formula & symmetry & case & method & calculated band-gap energy [eV] \\
\hline
Pb3CdSe4 & P4/mmm & - & HSE12s & 0.34 \\
Ru2Rh2Co & R3m & - & PBEsol & 0.00 \\
VS2H & R3m & on the lattice of NbS2H & EV93 & 0.45 \\
Ru2Co4Ag & R3m & - & r2SCAN & 0.00 \\
C5H3ClN2O2 & P1 & - & LDA & 2.48 \\
Ta6Sn2As & P-62m & - & HSE06 & 0.00 \\
W2FePt9 & P4/mmm & - & HSE06 & 0.00 \\
Ga2BiSb & P-4m2 & P-4m2 order with 33% unlike pairs & ωB97X & 2.40 \\
Mg3Pd4Cd2 & P-3m1 & - & HSEsol & 0.00 \\
BaPbBi2 & Cmcm & on the lattice of BaSnBi2 & HSE06 & 0.00 \\
Mn5Pt4Au & P4/mmm & spins ferromagnetic & MVS & 0.00 \\
SrPbGe2O6 & Fm-3m & - & r2SCAN & 0.44 \\
LaFeSi & P4/nmm & +3% biaxial strain in the (100) plane & MN15-L & 0.00 \\
MnPt9Au2 & P4/mmm & -1.5% biaxial strain in the (100) plane & r2SCAN & 0.00 \\
MgFeSn & P4/nmm & spins up-up-down-down & r2SCAN & 0.00 \\
ordered CsAl0.5Ga0.5S2 & C2 & - & DD-r²SCANH & 5.46 \\
NaAgO2 & Pmmm & - & LDA (VWN) & 0.25 \\
ScCsMo2O8 & P-3m1 & - & GAM & 3.58 \\
CrMnPt6 & P4/mmm & - & PBEsol+SOC & 0.00 \\
CdGeI4 & C2/m & at 2 GPa & LDA & 1.61 \\
Na5AgAs2S8 & Pm & -1.5% uniaxial strain along [010] & HSE06 & 2.92 \\
CaV3O8 & C2/m & - & PBEsol+DMFT & 0.38 \\
Li2GeF6 & P321 & - & HISS & 10.43 \\
K2Se5 & C2/m & - & HSE06 & 1.58 \\